DFT results

crystal; system; functional; remark; result
EtCOOH adsorbed on Co(0001), with a full layer of H in fcc hollows; coverage 1.19 per nm², intact; rev-vdW-DF2; not checked against measurements; adsorption energy (negative if bound) -0.37 eV
HfBr4 on α-cristobalite SiO2(101) with 2.4 trimethylsiloxy and 2.4 OH groups per nm²; non-dissociative adsorption, θ = 0.61 nm⁻²; RPBE-D3//r2SCAN+rVV10; "not checked against measurements; distant slab atoms move, so it may depend on the cell's size; one of several forms of this termination"; adsorption energy (negative if bound) -0.49 eV
HF adsorbed on Si(100)-(2×1), with one H on each dimer atom; coverage 0.85 per nm², intact; HSE06-D3//r2SCAN+rVV10; not checked against measurements; adsorption energy (negative if bound) -0.18 eV
adsorbed HF on β-Si3N4(0001) terminated with 6.0 Cl plus 6.0 NH per nm²; non-dissociative adsorption, θ = 0.67 nm⁻²; r2SCAN+rVV10; "not checked against measurements; at best metastable, as a reacted form is lower in r2SCAN+rVV10"; adsorption energy (negative if bound) -0.19 eV
HCl adsorbate on Si-terminated RhSi(011) with the MnP structure (lattice axes b < a < c); -; RPBE//rev-vdW-DF2; the same calculation in rev-vdW-DF2 missed its lab check; adsorption energy E_ads (negative = bound) 0.01 eV
SiCl4 on anatase TiO2(101) with a fluorinated surface of 5.2 terminal F and 5.2 bridging F per nm²; non-dissociative adsorption, θ = 0.86 nm⁻²; RPBE-D3//r2SCAN+rVV10; not checked against measurements; adsorption energy (negative if bound) -0.34 eV
atomic Cl adsorbed on fluorinated wurtzite ZnO(10-10), with 11.9 F per nm²; areal density of adsorbates: 0.75 nm⁻²; RPBE-D3//r2SCAN+rVV10; "not checked against measurements; the gap nearly closes, so it's sensitive to the cell and method; the surface is metastable, as it has a lower form; a bond of the surface opens"; "adsorption energy (negative if bound) -0.99 eV; E(adsorbate/surface) − E(surface) − ½E(Cl2) 0.31 eV"
MoO2Cl2 adsorbed on the clean MgO(100) surface; non-dissociative adsorption, θ = 0.71 nm⁻²; rev-vdW-DF2//r2SCAN+rVV10; "not checked against measurements; a bond of the surface opens"; adsorption energy (negative if bound) -1.48 eV
SiH3(NMe2) adsorbed on bare bixbyite Y2O3(111); non-dissociative adsorption, θ = 0.52 nm⁻²; RPBE-D3//r2SCAN+rVV10; not checked against measurements; adsorption energy (negative if bound) -1.31 eV
AlH(CH3)2 adsorbed on the Al/Ni termination of NiAl(110); -; rev-vdW-DF2; this method missed its lab check; "adsorption energy E_ads (negative = bound) -1.78 eV; formation energy w.r.t. Al(s) + CH4(g) + H2(g) 0.01 eV"
SiCl4 adsorbed on Mo(110), with half a layer of O in threefold hollows (2×1); coverage 0.89 per nm², intact; r2SCAN+rVV10; "not checked against measurements; at best metastable, as a reacted form is lower in r2SCAN+rVV10"; adsorption energy (negative if bound) -0.55 eV
N2H4 adsorbed on the clean RuAl(110) surface; non-dissociative adsorption, θ = 1.00 nm⁻²; RPBE; the same calculation in r2SCAN+rVV10 missed its lab check; adsorption energy (negative if bound) -0.71 eV
tBuCOOH adsorbed on hydroxylated α-Al2O3(0001), with 15.3 bridging OH per nm²; non-dissociative adsorption, θ = 0.73 nm⁻²; r2SCAN+rVV10; not checked against measurements; adsorption energy (negative if bound) -1.11 eV
Sc(acac)3 adsorbed on Al/Sc-terminated Al3Sc(111) precovered with 1.5 acac per nm²; 2.03 nm² cell, acac: acetylacetonate; optB88-vdW//rev-vdW-DF2; the same calculation in rev-vdW-DF2 missed its lab check on clean surfaces; "adsorption energy E_ads (negative = bound) -2.75 eV; ΔΔE_ads vs. clean surface (positive = weaker binding) 0.39 eV"
NF3 on fluorinated monoclinic HfO2(-111) with 18.3 F/nm²; non-dissociative adsorption, θ = 0.76 nm⁻²; rev-vdW-DF2//r2SCAN+rVV10; "not checked against measurements; the surface is metastable, as it has a lower form"; adsorption energy (negative if bound) -0.17 eV
SiH3Cl on the (111) surface of iridium; -; RPBE//rev-vdW-DF2; "the same calculation in rev-vdW-DF2 missed its lab check; some starts fell apart, so it may be short-lived"; "adsorption energy E_ads (negative = bound) 0.32 eV; ΔEf (vs. SiH4(g), HCl(g), H2(g)) -0.36 eV"
CoCp2 adsorbed on Ru(0001), with a quarter layer of O in hcp hollows (2×2); non-dissociative adsorption, θ = 0.99 nm⁻²; vdW-DF2; not checked against measurements; adsorption energy (negative if bound) -1.16 eV
RuO4 adsorbed on a freestanding MoS2 monolayer with one S vacancy per 16 top-layer S sites; non-dissociative adsorption, θ = 0.72 nm⁻²; rev-vdW-DF2//r2SCAN+rVV10; "not checked against measurements; at best metastable, as a reacted form is lower in r2SCAN+rVV10"; adsorption energy (negative if bound) -0.38 eV
adsorbed NH2 on bare Cu(100); non-dissociative adsorption, θ = 0.99 nm⁻²; r2SCAN+rVV10; this method missed its lab check; adsorption energy (negative if bound) -2.87 eV
butanal adsorbed on TiN(111), with a full layer of O in the places of the next N, and H on one O in three; coverage 1.08 per nm², intact; vdW-DF2; "not checked against measurements; an idealized termination; at best metastable, as a reacted form is lower in r2SCAN+rVV10"; adsorption energy (negative if bound) -0.68 eV
adsorbed BCl3 on bare Ti(0001); non-dissociative adsorption, θ = 0.84 nm⁻²; rev-vdW-DF2; "the same calculation in r2SCAN+rVV10 missed its lab check; the program warned about an electronic state; at best metastable, as a reacted form is lower in r2SCAN+rVV10"; adsorption energy (negative if bound) -2.76 eV
PhSH adsorbed on diamond(100)-(2×1), with one H on each dimer atom; coverage 0.99 per nm², intact; r2SCAN+rVV10; not checked against measurements; adsorption energy (negative if bound) -0.52 eV
CH4 on Si-terminated C54-TiSi2(111); -; rev-vdW-DF2; this method missed its lab check; adsorption energy E_ads (negative = bound) -0.13 eV
acetic acid adsorbed on Ge(100)-(2×1), with one H on each dimer atom; non-dissociative adsorption, θ = 0.78 nm⁻²; HSE06-D3//r2SCAN+rVV10; not checked against measurements; adsorption energy (negative if bound) -0.39 eV